r2SCAN+rVV10 predicts that CO on bare θ-TaN(0001) with an Ta outermost layer (coverage 1.12 per nm², intact) (remark: this method missed its lab check; a lower site may have been missed; the surface is metastable, as it has a lower form) has an adsorption energy (negative if bound) of -3.28 eV. ωB97M-V with measured sublimation enthalpies predicts that the reaction Rh(CH2CHCH2)(CO)2(g) + 2 H2O(g) → Rh(s) + 2 CO2(g) + 3/2 C2H2(g) + 3 H2(g) (remark: this method missed its lab check) has a reaction enthalpy at 298 K of 2.25 eV. transition-state theory on ωB97M(2)//PBE0-D3(BJ) gives the gas-phase reaction AlMe2(OiPr) + NH3 → AlMe(NH2)(OiPr) + CH4 (remark: not checked against measurements; the barrier from the reactants' complex may be much higher) a log10 of the rate per molecule in s⁻¹ under 100 Pa of the co-reactant (200 °C) of -1.8, a log10 of the rate per molecule in s⁻¹ under 100 Pa of the co-reactant (300 °C) of -1.1 and a log10 of the rate per molecule in s⁻¹ under 100 Pa of the co-reactant (400 °C) of -0.5. LAK on r2SCAN geometries predicts that an O atom (bonded to 2 In and 1 Ga; 1.51 Å from the defect) at an O vacancy holding two H (charge +2; as one H on metal and a hydroxyl; the missing O was bonded to 2 In and 1 Zn; nearest metals In at 2.0 Å, In at 2.3 Å, Zn at 2.7 Å, Ga at 3.4 Å and Ga at 3.6 Å) in amorphous InGaZnO4 (remark: such values missed their lab check; a learned potential made the glass; the structure isn't a minimum in HSE06) has a quadrupole coupling C_Q of ¹⁷O of -2.85 MHz.